Calculated properties

HSE06+D3 run on ZrSnTe4 [Cmc21], uniaxial strain ∥ [010]: +0.75% finished: volume = 32 Å³ per atom
DFT (PBEsol) run on La2Cu6Al [P-3m1] finished: density of states within about 0.2 eV of the Fermi level = 0.542 states/eV per atom
hybrid DFT (HSE06) run on HfTiCoSi2 [I-4m2] finished: net magnetic moment = 0.4 μB per atom
SOGGA run on Zr4ZnC2Bi [P-6m2] finished: density of states within about 0.2 eV of the Fermi level = 0.599 states/eV per atom
DFT-LDA run on Ti2Mg3Al3 [Pmmm] (remark: doubtful: it includes the strain energy of another functional's geometry) finished: formation energy = -0.2 eV per atom
DFT (r2SCAN) run on NiWAs2 [P63/mmc], on the lattice of NiWP2 finished: mean distance to the nearest neighbour = 2.332 Å, mean distance from the As site to its 6 nearest neighbours = 2.381 Å
hybrid DFT (HSE06) run on Sr8SnPbO12 [R-3], -2% uniaxial strain along [11-20] finished: calculated smallest direct gap = 3.951 eV, median energy of the optical transitions = 9.999 eV
SevenNet-0 (machine-learned potential) run on MnFeCo2Pt4 [Pmm2] finished: formation energy = -0.1 eV per atom